- ordered InSb0.125As0.875 (F-43m): r2SCAN+rVV10 average Bader volume of In 24.0 Å³, average Bader volume of Sb 38.6 Å³, average Bader volume of As 33.2 Å³
- cubic potassium antimonide: r2SCAN meta-GGA r2SCAN gap without SOC 1.44 eV [lab value: band gap = 1.4 eV (cubic, p-type photocathode)]
- Ag2CuPO4 (P1): GW (G₀W₀@r2SCAN) calculated smallest direct band-gap energy E_g,dir 2.17 eV, quasiparticle residue at the top of the valence band 0.65, renormalisation factor Z at the conduction-band minimum 0.71, bandgap calculated with spin–orbit coupling (SOC) 1.51 eV, calculated smallest direct gap including spin–orbit coupling (SOC) 2.14 eV
- Tl2AuSn3S8 (R3m): r2SCAN+rVV10 closest Au–S contact distance 2.35 angstrom, closest Sn–S contact distance 2.52 angstrom, closest Tl–S contact distance 2.93 angstrom
- KLuTe2 (R-3m): r2SCAN+rVV10 n-type DOS effective mass 1.4 m0, effective conduction band density of states (300 K) 4e+19 per cm³, spacing of the two lowest CBs 1.66 eV, effective mass of a hole (m*_h) 0.49 m0, hole DOS effective mass 0.99 m0, hole effective density of states (Nv) at 300 K 2.5e+19 per cm³
- BaAg2MnBr8 (P-1): r2SCAN+U+rVV10 intralayer electron effective mass 3.5 m0, n-type DOS effective mass 4.4 m0, effective conduction band density of states (300 K) 2.3e+20 per cm³, spacing of the two lowest conduction bands in the spin channel of the CBM 0.08 eV, effective mass of a hole (m*_h) 8.4 m0, in-plane m_h* 7.3 m0
- Mn5B3 (I4/mcm): r2SCAN meta-GGA shear modulus G 167 GPa, E-modulus 389 GPa, Poisson's ratio (μ) 0.16, calculated density 7.00 g/cm³, bulk modulus 192 GPa, A^U 0.25
- FrAs2S4 (P-1): r2SCAN+rVV10 As 4s PDOS per atom integrated over occupied states 1.8, barycentre of the filled part of the As 4s band referenced to the valence band edge E_v -10.08 eV, As 4p PDOS per atom integrated over occupied states 2.7, S 3p PDOS per atom integrated over occupied states 4.5, barycentre of the filled part of the S 3p band referenced to the valence band edge E_v -2.49 eV
- K2TiSb2Se6 (C2/m): r2SCAN+rVV10 hole effective mass along the b axis 0.12 m0, hole effective mass along a 0.24 m0, effective hole mass along the ab-plane normal 4.6 m0
- RbMoO2(AsO4) (Fddd): r2SCAN meta-GGA average Bader volume of Rb 26.8 Å³, average Bader volume of Mo 9.2 Å³, average Bader volume of As 7.6 Å³, average Bader volume of O 15.9 Å³
- RhCu2Sn4 (R-3m): r2SCAN meta-GGA ε_2 at 0.5 eV excluding the intraband (Drude) term 54, ε_2 at 0.75 eV excluding the intraband (Drude) term 36, ε_2 at 1 eV excluding the intraband (Drude) term 29, ε_2 at 1.25 eV excluding the intraband (Drude) term 25, ε_2 at 1.5 eV excluding the intraband (Drude) term 23, ε_2 at 2 eV excluding the intraband (Drude) term 23
- Y3Fe2Al3O12 (Ia-3d): r2SCAN+U energy above the ground-state hull 5 meV/atom, calculated density 4.77 g/cm³
- EuNpO4 (R-3m): r2SCAN+U volume per atom 13.1 Å3/atom
- KAgScBr6 (C2): r2SCAN+rVV10 hole effective mass along the b axis 3.3 m0, hole mass 12° off the ab-plane normal 12 m0, effective mass of holes at 12° to the a-axis 34 m0
- TlCuFeSe2 (I-4m2): r2SCAN shifted to the HSE06 gap calculated absorption onset relative to the band gap 0.50 eV, E_onset (direct absorption, α = 10/μm) 1.93 eV, coefficient of direct absorption for 589 nm light 21 per μm, limiting efficiency of a 0.5-micrometre-thick solar cell based on the direct absorption spectrum 17.5 %
- Nb4Rh5In (P4/mmm): r2SCAN meta-GGA shear modulus G 83.5 GPa, E-modulus 222 GPa, Poisson's ratio (μ) 0.33, calculated density 10.5 g/cm³, bulk modulus 220 GPa, A^U 0.65